Calculated properties

With PBE, we obtain for the (001) surface plane of NiSeS [P2_1/c] (5.7 Å film) (remark: doubtful) a DOS within ~0.2 eV of EF of 0.599 states/eV per atom.
Calculations on GaAlNAs [R3m] with PBE yield a DOS within ~0.2 eV of EF of 0.155 states/eV per atom and an average vF of 4.792 10⁵ m/s.
With PBE, we obtain for the (001) surface plane of face-centered cubic Mg (20.3 Å film) a DOS within ~0.2 eV of EF of 0.504 states/eV per atom.
Calculations on a sheet of mackinawite (FeS) [P4/nmm] (1 layer) with rVV10 yield a DOS within ~0.2 eV of EF of 0.523 states/eV per atom.
Calculations on ordered TiGe0.5Si1.5 [C2] with PBE yield a DOS within ~0.2 eV of EF of 0.377 states/eV per atom.
Calculations on PdSn4 [Ccce] with LDA yield a DOS within ~0.2 eV of EF of 0.322 states/eV per atom.
With r2SCAN+D3(BJ), we obtain for PtTe [R-3m] a DOS within ~0.2 eV of EF of 0.440 states/eV per atom and an average vF of 8.418 10⁵ m/s.
With PBEsol, we obtain for the (10-11) surface plane of Pt2Cu3 [R-3m] (9.2 Å film) a DOS within ~0.2 eV of EF of 0.690 states/eV per atom.
Calculations on the (10-10) surface plane of Nb2CN [P-3m1] (5.2 Å film) with PBEsol yield a DOS within ~0.2 eV of EF of 0.427 states/eV per atom.
Calculations on TaB [Fm-3m] with PBE yield a DOS within ~0.2 eV of EF of 0.186 states/eV per atom and an average vF of 6.123 10⁵ m/s.
With RPBE, we obtain for the (101) surface plane of SrNi2As2 [I4/mmm] (11.4 Å film) a DOS within ~0.2 eV of EF of 0.625 states/eV per atom.
With LDA, we obtain for the (110) surface plane of FeCoNi2 [P4mm] (6.9 Å film) a DOS within ~0.2 eV of EF of 1.260 states/eV per atom, a spin polarization ratio near the Fermi energy of -65.19 % and a maximum site-projected spin moment of 2.912 μB.